Computed values

ZnO in I4/m, (110) facet, 17.4 Å film / r2SCAN / surface energy 0.58 J/m2